- La<sub>2</sub>O<sub>2</sub>(SO<sub>4</sub>) (C2/c): r2SCAN with spin–orbit coupling magnitude of the valence-band spin splitting 0.00 meV, α (VB spin splitting) 0.00 eV Å, conduction-band spin splitting Δ<sub>c</sub> 0.00 meV, conduction-band spin-splitting coefficient α 0.00 eV Å
- TaCr2Si6 (C222): DFT (r2SCAN) (ρλ)_max (worst transport axis) 285 ×10⁻¹⁶ Ω m²
- BaSrNi<sub>4</sub>Si<sub>2</sub> (P-6m2): DFT (r2SCAN) wavelength of the dip in reflectivity 580 nm, minimum reflectance of the dip 43 %
- Sc3Co2Ru (P4/mmm): DFT (r2SCAN) electric field gradient V<sub>zz</sub> at Co -1.06 ×10²¹ V/m², asymmetry parameter of the electric field gradient at Co 0.00, magnitude of C<sub>Q</sub>(Co) 10.8 MHz, highest Co NQR frequency 2.31 MHz
- VO(AsO<sub>4</sub>) (P2<sub>1</sub>/c): DFT (r2SCAN) conduction-band effective mass along a 8.8 m_e, effective mass of electrons along the ab-plane normal 20 m_e, electron mass parallel to the b-axis 20 m_e
- K<sub>2</sub>GaNpCl<sub>6</sub> (R3): r2SCAN+U calculated smallest direct gap 2.76 eV, calculated band gap in the presence of spin-orbit coupling 2.71 eV
- Hf4Co3Al16 (P4/mmm): DFT (r2SCAN) avg. Im ε<sub>inter</sub> for λ from 800 to 2500 nm 38
- Ba4In2Am2O11 (Amm2): DFT (r2SCAN) mean Bader atomic volume of barium 24.3 Å3, mean Bader atomic volume of indium 14.2 Å3, mean Bader atomic volume of americium 15.3 Å3, mean Bader atomic volume of oxygen 14.8 Å3
- Mg<sub>3</sub>InGa<sub>7</sub> (Cmcm): DFT (r2SCAN) interband ε<sub>2</sub> at 3 eV 14, interband ε<sub>2</sub> at 5 eV 2.6
- KMnVS3 (Cmcm): hybrid DFT (HSE06) calculated smallest direct gap 1.26 eV
- thallium mercury uranium chloride (TlHg₂UCl₆) (Fm3̄m): r2SCAN+U electric field gradient V<sub>zz</sub> at Tl -0.022 ×10²¹ V/m², asymmetry parameter of the electric field gradient at Tl 0.00, electric field gradient V<sub>zz</sub> at Hg 0.00 ×10²¹ V/m², electric field gradient V<sub>zz</sub> at U 0.00 ×10²¹ V/m², electric field gradient V<sub>zz</sub> at Cl 7.29 ×10²¹ V/m², asymmetry parameter of the electric field gradient at Cl 0.00
- CoAu<sub>2</sub>Zn<sub>5</sub> (I4/mmm): DFT (r2SCAN) minimum Co–Zn interatomic distance 2.58 Å, nearest-neighbour spacing d(Zn–Zn) 2.58 Å, minimum Au–Zn interatomic distance 2.66 Å